DFT results

Q: What does r2SCAN+rVV10 give for Ir1 Ni2 Te6 in P3̄1m?
A: The average QTAIM atomic volume of Ni is 12.7 Å^3, the average QTAIM atomic volume of Ir is 20.3 Å^3 and the average QTAIM atomic volume of Te is 27.6 Å^3.

Q: What does r2SCAN+U give for F5 Fe1 Zn1 in P2₁/c?
A: The average QTAIM atomic volume of Zn is 9.2 Å^3, the average QTAIM atomic volume of Fe is 7.2 Å^3 and the average QTAIM atomic volume of F is 14.2 Å^3.

Q: What does r²SCAN give for Au1 F6 Mg1 in C2/c?
A: The average QTAIM atomic volume of Mg is 4.6 Å^3, the average QTAIM atomic volume of Au is 12.8 Å^3 and the average QTAIM atomic volume of F is 13.7 Å^3.

Q: What does r²SCAN give for CoNi6Pt5 in Immm?
A: The average QTAIM atomic volume of Co is 10.4 Å^3, the average QTAIM atomic volume of Ni is 10.1 Å^3 and the average QTAIM atomic volume of Pt is 16.4 Å^3.